Calculations on the [Ca(C10H12N2O8)(H2O)2]²⁻ dianion in the aqueous phase (dodecahedral, singlet, ligand bound by 2 amine N and 4 carboxyl O; ligand, in any protonation state: ethylenediaminetetraacetate) with ωB97M-V/SMD//B3LYP-D4 with no outer waters yield a Ca charge in Knizia's intrinsic atomic orbital scheme of 1.72 e, an intrinsic atomic orbital charge on the ethylenediaminetetraacetate ligand of -3.74 e, a ⟨q_IAO⟩ of the H₂O ligands of 0.01 e and a highest IAO charge on any H atom of 0.421 e.